Calculated properties

Sc5BiTe4 (Immm) was studied in PBEsol, where its density of states N(E) averaged over approximately E$_F$ ± 0.4 eV equals 0.689 states/eV per atom.
Within r2SCAN, tantalum titanium chromium phosphide (Ta$_2$TiCr$_3$P$_3$) (Amm2) is found to have a density of states N(E) averaged over approximately E$_F$ ± 0.4 eV of 0.429 states/eV per atom, a Voigt–Reuss–Hill shear modulus of 144.2 GPa, a Young's modulus (Voigt–Reuss–Hill average) of 361.9 GPa, an enthalpy of mixing ΔH$_{mix}$ from the P-62m end members TaCrP and TiCrP of -28.09 meV per atom, a Poisson's ratio (Voigt–Reuss–Hill average) of 0.255 and an aggregate compressional wave velocity V$_P$ of 6.839 km s⁻¹.
Within HSE06, the point defect $\mathrm{Hf_{Cu}}^{×}$ in Hf-Cu-Zn compound Hf$_4$CuZn$_3$ (P4/mmm) (32-atom cell) is found to have a density of states N(E) averaged over approximately E$_F$ ± 0.4 eV of 0.575 states/eV per atom.
the W-Zn-Al compound WZnAl$_2$ (I-4m2) was studied in PBEsol, where its density of states N(E) averaged over approximately E$_F$ ± 0.4 eV equals 0.175 states/eV per atom.
Within GAM, Ta2NbW3C6 (Cm) is found to have a density of states N(E) averaged over approximately E$_F$ ± 0.4 eV of 0.545 states/eV per atom.
the La-Pd-Cu compound La$_5$PdCu$_2$ (Fmmm) was studied in r2SCAN, where its density of states N(E) averaged over approximately E$_F$ ± 0.4 eV equals 1.165 states/eV per atom.
Within PBEsol, the Ta-W-Mo compound Ta$_6$WMo$_5$ (C2/m) is found to have a density of states N(E) averaged over approximately E$_F$ ± 0.4 eV of 0.738 states/eV per atom.
Within HSE06, the Ba-Zn-Al compound BaZn$_2$Al$_5$ (Immm) is found to have a density of states N(E) averaged over approximately E$_F$ ± 0.4 eV of 0.233 states/eV per atom.